Calculated properties

Task: estimate the DFT-r2SCAN result for EuNiSbH (P3m1, #156).
Answer: DOS at the Fermi level (SOC included) 0.88 per eV per atom

Q: What does DFT-r2SCAN give for Mg5AuGa4 (P4/mmm, #123)?
A: The DOS at the Fermi level (SOC included) is 0.32 per eV per atom.

Q: What does DFT-r2SCAN give for Ca2Au8Sn (C2/m)?
A: The DOS at the Fermi level (SOC included) is 0.32 per eV per atom.

Q: What does DFT-r2SCAN give for TaCrMn (Imma, #74)?
A: The DOS at the Fermi level (SOC included) is 1.00 per eV per atom and the atomization energy per atom with SOC is 4.75 eV per atom.

Task: estimate the DFT-r2SCAN result for Mg2AuZn (P21/m).
Answer: DOS at the Fermi level (SOC included) 0.30 per eV per atom

Task: estimate the DFT-r2SCAN result for RuIrTe4 (P2/m, #10).
Answer: DOS at the Fermi level (SOC included) 0.67 per eV per atom

Q: What does DFT-r2SCAN give for Ta2Nb6W (P-1)?
A: The DOS at the Fermi level (SOC included) is 1.18 per eV per atom and the atomization energy per atom with SOC is 6.75 eV per atom.

Q: What does DFT-r2SCAN give for Mg8Au (I4/mmm, #139)?
A: The DOS at the Fermi level (SOC included) is 0.36 per eV per atom.

Q: What does DFT-r2SCAN give for Sc4AlSnN2 (P-6m2)?
A: The DOS at the Fermi level (SOC included) is 0.43 per eV per atom.

Q: What does DFT-r2SCAN give for V5W5Mo2 (C2/m, #12)?
A: The DOS at the Fermi level (SOC included) is 0.61 per eV per atom.

Task: estimate the DFT-r2SCAN result for CaNiSb2 (P4/nmm, #129).
Answer: DOS at the Fermi level (SOC included) 0.55 per eV per atom

Q: What does DFT-r2SCAN give for Mg3MnIr2 (Fd-3m, #227)?
A: The DOS at the Fermi level (SOC included) is 0.28 per eV per atom and the atomization energy per atom with SOC is 3.95 eV per atom.

Q: What does DFT-r2SCAN give for Cr2Co3Ir3 (P-6m2)?
A: The DOS at the Fermi level (SOC included) is 0.70 per eV per atom and the atomization energy per atom with SOC is 5.09 eV per atom.

Task: estimate the DFT-r2SCAN result for La3AuGa2 (P4/mmm, #123).
Answer: DOS at the Fermi level (SOC included) 0.95 per eV per atom

Task: estimate the DFT-r2SCAN result for HfNb2Al4 (I4/mmm, #139).
Answer: DOS at the Fermi level (SOC included) 0.22 per eV per atom and atomization energy per atom with SOC 5.14 eV per atom

Q: What does DFT-r2SCAN give for Cr2Pd3Pt3 (Pmmm, #47)?
A: The DOS at the Fermi level (SOC included) is 1.17 per eV per atom.

Task: estimate the DFT-r2SCAN result for Ni3AuO (Pm-3m).
Answer: DOS at the Fermi level (SOC included) 0.59 per eV per atom

Q: What does DFT-r2SCAN give for Tl2Mn2TiS6 (C2/m, #12)?
A: The DOS at the Fermi level (SOC included) is 0.43 per eV per atom.

Q: What does DFT-r2SCAN give for Sr3ZnSn2 (Pnma, #62)?
A: The DOS at the Fermi level (SOC included) is 0.37 per eV per atom.

Task: estimate the DFT-r2SCAN result for Tb2Pd2Pb (P4/mbm, #127).
Answer: DOS at the Fermi level (SOC included) 0.53 per eV per atom

Task: estimate the DFT-r2SCAN result for SrAu4Zn2Al (R-3m, #166).
Answer: DOS at the Fermi level (SOC included) 0.34 per eV per atom

Q: What does DFT-r2SCAN give for TaCrMn4 (F-43m, #216)?
A: The DOS at the Fermi level (SOC included) is 0.62 per eV per atom and the atomization energy per atom with SOC is 3.88 eV per atom.

Task: estimate the r2SCAN+rVV10 result for Cu2HgSnTe2S2 (Fmm2).
Answer: DOS at the Fermi level (SOC included) 0.03 per eV per atom

Q: What does DFT-r2SCAN give for Ba14Au6N3 (P3m1, #156)?
A: The DOS at the Fermi level (SOC included) is 0.56 per eV per atom.

Task: estimate the DFT-r2SCAN result for HfZr5Co6 (Immm, #71).
Answer: DOS at the Fermi level (SOC included) 0.50 per eV per atom and atomization energy per atom with SOC 5.48 eV per atom

Task: estimate the DFT-r2SCAN result for NiRh6Ir5 (Cmmm, #65).
Answer: DOS at the Fermi level (SOC included) 1.05 per eV per atom and atomization energy per atom with SOC 5.68 eV per atom

Task: estimate the DFT-r2SCAN result for Mg2Ru5SnSi2 (P4/mbm).
Answer: DOS at the Fermi level (SOC included) 0.62 per eV per atom

Q: What does DFT-r2SCAN give for HfMo2Fe9 (R-3m, #166)?
A: The DOS at the Fermi level (SOC included) is 0.55 per eV per atom.

Task: estimate the r2SCAN+rVV10 result for Tl4TeSe4 (C2/m, #12).
Answer: DOS at the Fermi level (SOC included) 0.014 per eV per atom

Q: What does DFT-r2SCAN give for TiPtZn (P-62m, #189)?
A: The DOS at the Fermi level (SOC included) is 0.54 per eV per atom and the atomization energy per atom with SOC is 4.50 eV per atom.

Q: What does DFT-r2SCAN give for Sc2WB6 (P6/mmm, #191)?
A: The DOS at the Fermi level (SOC included) is 0.11 per eV per atom and the atomization energy per atom with SOC is 6.67 eV per atom.

Task: estimate the DFT-r2SCAN result for Nb5Pt4Zn (P4/mmm).
Answer: DOS at the Fermi level (SOC included) 0.53 per eV per atom and atomization energy per atom with SOC 5.96 eV per atom